First-principles data

Formula	Space group	Functional	Remark	ρ(300 K) [μΩ cm]
Ti6GaSi	Pm-3, no. 200	PBEsol	doubtful	101.4